Calculations on InTlTe (P3̄m1, no. 164) with PBEsol yield a calculated E_g of 0.00 eV.

Calculations on RuBe3 (Pm-3n) with the learned potential PET-MAD, at its own relaxed structure and not DFT's yield an equilibrium volume predicted by a machine-learned interatomic potential of 9.69 A^3/atom, a formation energy ΔE_f with structures relaxed and evaluated by a machine-learned interatomic potential of -0.085 eV/atom and a ΔE_MLIP vs. competing phases (all phases MLIP-relaxed) of 286 meV per atom.

With HSE06 with spin-orbit coupling, we obtain for Tl3NbSe4 (I-43m) a calculated E_g of 2.25 eV.

With r2SCAN, we obtain for SrTl3 (P63/mmc) a mass per unit volume of 9.60 g/cm³, a ΔE vs. competing phases of 18 meV per atom, a cohesive energy (E_coh) of 2.33 eV/atom and a density of states at the Fermi level of 0.61 per eV per atom.

With r2SCAN+rVV10, we obtain for Pb₂Cs₃Br₂Cl₅ (I4/mmm, no. 139) a mass per unit volume of 4.20 g/cm³, a ΔE vs. competing phases of 14 meV per atom and a cohesive energy (E_coh) of 3.32 eV/atom.

With r2SCAN, from the optical spectrum, we obtain for CaPdIn (P-62m) a Drude plasma frequency of 4.55 eV.

Calculations on Rb2Te9 (C2) with r2SCAN+rVV10 yield a net magnetization of 0.00 Bohr magnetons per atom.

Calculations on Rh₃S₈ (R3̄, no. 148) with r2SCAN yield a net magnetization of 0.00 Bohr magnetons per atom.

With r2SCAN, we obtain for Pt₂Na₃B (P4/mbm, no. 127) a solar absorptivity of a planar surface of 53 %, a Q_LSP (−ε′/ε″) at 633 nm of 0.33, a reflectance at 633 nm of 38 %, a daylight transmittance at a film thickness of 10 nm of 69 %, a reflectance contrast between polarisations at 633 nm of 22 points and a ratio of the two largest principal plasma energies (smaller/larger) of 1.

Calculations on RbRhAs (P4/nmm) with phonons alone in r2SCAN, at 300 K yield an electronic mean free path ℓ at room temperature calculated with r²SCAN of 10.7 nm.

Calculations on BeHfSi (P6₃/mmc, no. 194) with r2SCAN yield an atomic volume of 14.0 A^3/atom.

With r2SCAN+rVV10, we obtain for NASICON-type silver zirconium phosphate an enthalpy of formation of -2.77 eV/atom.

With r2SCAN with spin-orbit coupling, we obtain for PbHg₃Sr (I4mm, no. 107) a r2SCAN mean spin splitting at E_F of 147 meV.

Calculations on TaLi₂SbO₆ (R3, no. 146) with r2SCAN yield an enthalpy of formation of -2.39 eV/atom.

Calculations on HfGeO4 (I41/amd) with a calculation of effective masses (r2SCAN on HSE06's structure, without spin-orbit coupling) yield a m_h* along the lightest direction of 2.07 m_0, a highest hole effective mass in any crystal direction of 5.72 m_0, a splitting between the top two valence bands at the VBM of 0.19 eV, a closest approach in energy of the next band to the lowest conduction band in the vicinity of the CBM of 1.27 eV and a minimum VB1–VB2 splitting over states near the VBM of 0.06 eV.

With r2SCAN, from the Fermi surface, we obtain for ordered MnCu₂In₀.₅Al₀.₅ (R3̄m, no. 166) a directionally averaged Drude plasma energy of 6.92 eV.